Computed values

r2SCAN on HSE06 geometries gives the point defect Mn_Ge in rutile germanium dioxide (charge 0, spin 3/2, about D2h symmetry, nucleus: O with 2 Ge at 1.88 Å and 1 Mn at 1.91 Å, 1.91 Å from the atom with the most spin, mean of 2 alike) (remark: in a test radical the isotropic part was over 25% off the all-electron value) an isotropic ¹⁷O hyperfine coupling a of 0.70 MHz and an axial ¹⁷O hyperfine coupling b (A∥ = a + 2b) of 1.86 MHz.

r2SCAN-D4/SMD//B3LYP-D4 with no outer waters gives the aqueous conversion of [Ce(C4H4O6)(OH)(H2O)4]⁺ (dodecahedral, singlet, ligand bound by 1 alcohol OH and 2 carboxyl O, protonated at alcohol O and coordinated alcohol O) to [Ce(C4H4O6)(OH)(H2O)4]⁺ (pentagonal bipyramidal, singlet, ligand bound by 1 alcohol O and 1 carboxyl O, protonated at alcohol O and carboxyl O) (ligand, in any protonation state: L-tartrate) (remark: not checked against measurements) a standard Gibbs energy change at 25 °C of 5.2 kJ/mol.

r²SCAN gives Au on Zr's site in monoclinic ZrO2 (P21/c) (net spin 1 μB at charge 0 and 0 μB at charge -1) (remark: one charge is never the lowest (negative U); from an extrapolated curve; such barriers missed their lab check, and real ones can be far lower) a classical capture barrier from the configuration-coordinate curves (electron capture at charge 0) of 1.03 eV and a Marcus capture barrier (electron capture at charge 0) of 1.50 eV.

HSE06 ΔSCF on r2SCAN+rVV10 geometries gives a surface O atom (bonded to H and Si, and to W of the adsorbate; donating an H bond to O; 0.1 Å below the adsorbate-free surface's top heavy atom) beside the adsorbed product of the step O-WCl3(OH)* + H2O → O-WCl2(OH)2* + HCl (earlier: WCl5 binds at O-H and loses Cl as HCl, then H2O replaces the grafted group's Cl with OH, releasing HCl) on (101) face of alpha-cristobalite SiO₂ carrying 4.9 hydroxyls per square nanometre as single silanols (adsorption density 0.61 nm⁻²) (remark: its lab check passed, but had no case like this; the product may have lower forms) a core-level O 1s binding energy (from the vacuum level of the adsorbate-free surface, calibrated to one measured line) of 539.53 eV and a core-level O 1s binding-energy shift (relative to the substrate's own line) of 1.58 eV.

r²SCAN predicts that an O atom (bonded to 2 In and 1 Zn; 2.84 Å from the defect) at an O vacancy with one H 2.1 Å away (charge -1; as H on metal; the missing O was bonded to 1 Ga and 3 Zn; the metals nearest to the vacant site are Ga at 1.7 Å, Zn at 1.8 Å, Zn at 2.0 Å, Zn at 2.6 Å and Zn at 2.7 Å) in InGaZnO₄ quenched into the amorphous state at 270 K ps⁻¹ (remark: not checked against measurements; a learned potential made the glass; it may ionize in a larger cell; metals trap two of the electrons, and in HSE06 such forms are almost never as stable as charge +1; includes a lasting rearrangement of the glass; without the cell's charged background, about 0.2 eV higher per unit of positive charge; with the core hole its sign may differ) has an initial-state O 1s binding-energy shift (relative to its element's mean in the defect-free film) of -0.14 eV and an initial-state O 1s binding-energy shift (relative to the same atom without the defect) of -0.28 eV.

PBEsol ΔSCF on r2SCAN+rVV10 geometries gives an O atom (bonded to 3 Pt of the surface) of adsorbed atomic O on bare Pt(111) (coverage 0.94 per nm²) a core-level O 1s binding energy (from the Fermi level, calibrated to one measured line) of 530.28 eV.

r2SCAN+rVV10 gives the reaction SiH2(NEt2)2 → SiH2(NEt2)* + NEt2* (dissociative adsorption) on bare α-Al2O3(0001) (1.37 nm² surface cell) (remark: the saddle may be that of another motion) a Si-O distance at the transition state (a bond that the reaction forms) of 1.75 Å, a N-Al distance at the transition state (a bond that the reaction forms) of 1.81 Å and a Si-N distance at the transition state (a bond that the reaction breaks) of 2.97 Å.

r2SCAN ΔSCF on r2SCAN+rVV10 geometries predicts that a Ti atom (in C6H18N3Ti; bonded to 3 N, and to Ge of the surface) of the adsorbed product of the step Ge-H* + Ti(NMe2)4 → Ge-Ti(NMe2)3* + HNMe2 on Ge(100)-(2×1), with one H on each dimer atom (coverage 0.78 per nm²) (remark: not checked against measurements; the product may have lower forms; less sure for a transition metal in a compound) has an initial-state part of the Ti 2p3/2 shift (relative to Ti bonded to 4 N in gaseous Ti(NMe2)4) of 1.23 eV.

HISS gives a C dangling bond (backed by three Si, a C adatom over a second-layer C) with added H near the interface of nitrided SiO2 on the polar faces of 4H-SiC (0.4 Å into nitrided a-SiO₂ from interface 1 (Si-face 4H-SiC(0001)/SiO₂)) (remark: one site in one model; a lower structure may be missing; the same calculation in HSE06 missed its lab check) a passivation reaction energy (negative if exothermic) exchanging atoms with H2 molecules (Fermi level at mid-gap of 4H-SiC) of -1.34 eV.

r2SCAN+rVV10 predicts that one Ar atom in a-Ga₂O₃ (most stable site in a single supercell, center 1.28 Å from the nearest unperturbed host atom, shortest guest–host distance d(Ar–O) = 2.69 Å, static) (remark: a learned potential made the glass; bonds of the glass change) has a harmonic wavenumber of the guest with the glass held still (highest mode) of 210 cm-1, a harmonic wavenumber of the guest with the glass held still (2nd highest mode) of 120 cm-1 and a harmonic wavenumber of the guest with the glass held still (3rd highest mode) of 90 cm-1.

DD-PBE0 on HSE06 geometries predicts that the point defect Mn_Sn in rutile tin dioxide (charge 0, spin 3/2, about D2h symmetry, nucleus: Mn with 6 O at 1.94 to 1.96 Å, part of the defect and with the most spin) has a net spin on the atom (in its Voronoi cell) of 3.052 electrons.

harmonic transition-state theory on optB88-vdW//rev-vdW-DF2 predicts that decomposition of adsorbed Ru(CO)₅ to adsorbed Ru(CO)₄ and adsorbed CO on Ru(0001) with 10.1 preadsorbed O atoms per nm² (1.59 nm² surface supercell) (remark: the same calculation in rev-vdW-DF2 missed its lab check on clean surfaces' barriers; may be too fast, as any rise to the separated fragments isn't counted) has a log10 of the reaction probability per collision from the gas (300 °C, if the layer doesn't block it) of 0.0.

r²SCAN predicts that Al on Si's site next to B on Si's site in Si2N2O (Cmc21) (in its lowest form at each charge) (remark: the supercell may bias an open shell's anisotropy; not checked against measurements) has a slope of the formation energy with tensile biaxial strain in the (001) plane (charge 0) of 50 meV/% and a slope of the formation energy with tensile strain under uniaxial stress along [100] (charge 0) of 8 meV/%.

HSE06 predicts that oxygen vacancy near the Al₂O₃/In₀.₅Ga₀.₅As(110) interface (0.3 Å into the amorphous Al2O3 from interface 1, the upper (110) face of In0.5Ga0.5As against Al2O3, at a site bonded to 2 Al + 1 Ga) (remark: one site in one model; the carrier is trapped on other atoms nearby; this method missed its lab check) has an isotropic As-75 hyperfine coupling of the atom with the most spin (charge state +1) of 29.3 MHz.

ωB97X-D3(BJ) predicts that the pre-reaction complex of the gas-phase ligand exchange WHCl₅ + BH₃ → WH₂Cl₄ + BH₂Cl (multiplicity = 1) has a W-Cl distance (bond that the reaction breaks) of 2.42 Å, a W-Cl Mayer bond order (bond that the reaction breaks) of 0.79, a B-H distance (bond that the reaction breaks) of 1.21 Å, a B-H Mayer bond order (bond that the reaction breaks) of 0.97, a W-H distance (bond that the reaction forms) of 3.64 Å and a W-H Mayer bond order (bond that the reaction forms) of 0.00.

r2SCAN molecular dynamics gives one impact of a neutral 25 eV Ar atom on β-Si3N4(0001) with 6.0 Si-H and 6.0 NH per nm² (incident along the normal, aimed at a point 0.1 Å from the highest Si atom, on a line that passes 0.90 Å from H 1.0 Å above the top and 0.10 Å from Si 0.1 Å below the top, slab at 0 K) (remark: one trajectory, not a mean) a greatest recoil energy of any of the slab's H atoms of 0.77 eV.

optB86b-vdW on r2SCAN geometries predicts that vacancy-mediated Bi diffusion in Hf (hafnium) (#194) (occupying the Hf lattice site, associated with a missing Hf atom) (remark: not checked against measurements) has a migration barrier (within the (001) plane) of 0.81 eV, a upper bound on the migration barrier (in all three dimensions) of 1.04 eV, a top of the highest hop in which the guest moves (above the lowest guest-vacancy pair) of 0.81 eV and a solute-vacancy binding energy (positive if they attract) of 0.33 eV.

r²SCAN predicts that one F atom captured by the V monovacancy in V₂N (divanadium nitride) (#162) (remark: not checked against measurements) has a log10 of the vacancies per host atom needed to trap half of the F (100 °C) of -26.7, a log10 of the vacancies per host atom needed to trap half of the F (400 °C) of -15.2 and a log10 of the vacancies per host atom needed to trap half of the F (800 °C) of -9.8.

HISS gives substitutional C on the Si site with added H near the Si₃N₄/Si(001) interface (at a depth of 3.8 Å in the Si from interface 1) (remark: one site in one model; shallow levels aren't counted) a stable charge across the gap of Si of 1 e.

LAK on r2SCAN geometries gives an O atom (bonded to 1 In, 1 Ga and 1 Zn at 1.95 to 2.10 Å) in amorphous indium gallium zinc oxide with an atomic ratio of In:Ga:Zn = 1:3:2 (non-defective cell, melt-quench realization 8) (remark: such values missed their lab check; a learned potential made the glass) a quadrupole coupling C_Q of ¹⁷O of 4.56 MHz.

PBEsol on HSE06 geometries predicts that the (Ga_Mg–Hᵢ) defect complex in MgO (magnesium oxide) (charge +1, spin 1/2, about C4v symmetry, nucleus: H with 1 O at 1.03 Å and 1 Ga at 1.70 Å, part of the defect and with the most spin) (remark: this charge is never the stable one) has an isotropic ¹H hyperfine coupling a of 68.6 MHz, an axial ¹H hyperfine coupling b (A∥ = a + 2b) of 35.6 MHz and a net spin on the atom (in its Voronoi cell) of 0.231 electrons.

GGA-PBEsol predicts that W diffusion along the Σ3 (110) twist grain boundary in bcc Mo (remark: the same calculation in r2SCAN missed its lab check) has an activation energy including any defect formation (along [1-12]) of 3.93 eV, an activation energy including any defect formation (along [1-1-1]) of 3.79 eV, an activation energy in the easiest direction minus the bulk's of -0.68 eV and an activation energy in the easiest direction minus the bulk's, plus the segregation energy of -0.67 eV.

r²SCAN predicts that Fe_Al substitutional defect at a 30° Shockley partial with Sb core in AlSb (aluminum antimonide) (#216) (Burgers vector 1/6⟨112⟩, line along ⟨110⟩, glide plane (111), core structure: glide set, with its core atoms paired along the line, one defect per 17.5 Å of line) (remark: this method missed its lab check in Si; includes the potential of a charged line, which depends on the cell) has a binding energy to the dislocation (positive if they attract, Fermi level 0.14 eV above the valence band) of 0.23 eV and a binding energy to the dislocation (positive if they attract, Fermi level 0.78 eV above the valence band) of 0.50 eV.

HISS predicts that O_i point defect near the interface of a-HfO₂ on a-InGaZn₄O₇ (1.6 Å into amorphous HfO₂ from interface 2, bonded to 1 O at charge +2 and to 1 Hf + 1 In + 2 Zn at charge -2) (remark: one site in one model; the defect moves or rebonds away from this site; its depth differs with its charge; the same calculation in HSE06 missed its lab check) has a transition level above valence band of amorphous InGaZn4O7 (+1/-1) of 2.37 eV and a transition level above valence band of amorphous InGaZn4O7 (-1/-2) of 2.43 eV.